When PtRh₂Zr₃ (P4/mmm, tetragonal) is calculated with r2SCAN, the B0 is 174 GPa.

We ran SOGGA on CSe₂ (P4₂/mnm, tetragonal) (pressurized to 3 GPa) and found that its electron effective mass is 0.62 m_e.

When Zn4C (Pm-3m) is calculated with PET-OMAD-S (machine-learned potential) (remark: without LO-TO splitting), the top zone-centre optical mode is 513 cm⁻¹.

When WC-type NbN (P6̄m2, hexagonal) (pressurized to 1.5 GPa) is calculated with WC, the near-Fermi-level density of states (DOS, window half-width ≈ 0.2 eV) is 0.124 states/eV per atom.

When Al₄CuRh (C2/m, monoclinic) is calculated with HSE06 (remark: doubtful: it includes the strain energy of another functional's geometry), the heat of formation is -0.50 eV per atom.

When rock salt InAs (Fm3̄m, cubic) (pressurized to 1 GPa) is calculated with rSCAN, the near-Fermi-level density of states (DOS, window half-width ≈ 0.2 eV) is 0.533 states/eV per atom and the mean magnitude of the group velocity on the Fermi surface is 8.110 10⁵ m/s.

We ran SCAN+rVV10 on Mo₂TaSe₄Te₂ (P3m1, trigonal) and found that its heat of formation is -0.50 eV per atom.

When CdMg7S6Se2 (P3m1) (+2% biaxial strain in the (0001) plane) is calculated with HSE06, the calculated energy band gap is 3.41 eV.

When AgBa₂B₂O₆ (C2/m, monoclinic) is calculated with WC (remark: doubtful: it includes the strain energy of another functional's geometry), the heat of formation is -2.32 eV per atom.

When Hf₂LaKO₆ (P4/mmm, tetragonal) is calculated with PBEsol, the C33 is 380.6 GPa, the C44 is 76.72 GPa, the Hill-averaged Poisson ratio is 0.270, the speed of sound (longitudinal, polycrystalline) is 6.333 km s⁻¹, the shear sound speed (polycrystalline) is 3.555 km s⁻¹ and the elastic Debye temperature θD is 493.8 K.

We ran v2-sregTM on Pt₃V₂S₃Se₇ (P3m1, trigonal) and found that its magnetic moment is 0.17 μ_B/atom.

We ran r2SCAN on Al₉Cr₂ (P2₁/c, monoclinic) and found that its near-Fermi-level density of states (DOS, window half-width ≈ 0.4 eV) is 0.372 states/eV per atom, its spin polarization near EF is -53.34 % and its highest spin moment of any atom is 1.669 Bohr magnetons.

We ran mBEEF on Bi₂CoLa (P4/nmm, tetragonal) and found that its magnetic moment is 0.40 μ_B/atom.

We ran rVV10 on TiCr2S6 (C2/m) and found that its a-axis lattice constant is 12.44 angstrom, its b is 3.397 angstrom, its lattice constant c is 8.065 angstrom, its mass per unit volume is 3.483 g/cm³, its mean distance to the closest neighbouring atom is 2.373 angstrom and its interaxial angle β in the conventional cell is 105.7 deg.

We ran LDA on Cs2AgBiBr6 (Fm-3m) (at 4.5 GPa) and found that its atomic volume is 30.0 Å³ per atom.

When GaLaSe₂ (Cm, monoclinic) is calculated with PBE0, the atomic volume is 24.8 Å³ per atom.